Simulation summary

Calculations on CdVO3Cl (Pnma) with r2SCAN+rVV10 yield a holes' least distance to the next band, among the states near their edge of 0.00 eV, a hole mass in the lightest direction of 4.58 mₑ, a hole mass in the heaviest direction of 8.57 mₑ, a distance from the holes' edge to the other spin's of 0.00 eV and a holes' distance to the next band at their edge of 0.11 eV. With r2SCAN+rVV10, we obtain for monoclinic aluminum orthoniobate (C2/m) a holes' least distance to the next band, among the states near their edge of 0.10 eV, a hole mass in the lightest direction of 3.07 mₑ, a hole mass in the heaviest direction of 6.11 mₑ, a distance from the holes' edge to the other spin's of 0.00 eV and a holes' distance to the next band at their edge of 0.33 eV. Calculations on Ba3Y2O6 (I4/mmm) with DFT (r2SCAN) yield a holes' least distance to the next band, among the states near their edge of 0.04 eV, a hole mass in the lightest direction of 1.14 mₑ, a distance from the holes' edge to the other spin's of 0.00 eV and a holes' distance to the next band at their edge of 0.11 eV. Calculations on YSb15O24 (Pm) with DFT (r2SCAN) yield a holes' least distance to the next band, among the states near their edge of 0.03 eV, a hole mass in the lightest direction of 4.59 mₑ, a hole mass in the heaviest direction of 10.51 mₑ, a distance from the holes' edge to the other spin's of 0.00 eV and a holes' distance to the next band at their edge of 0.17 eV.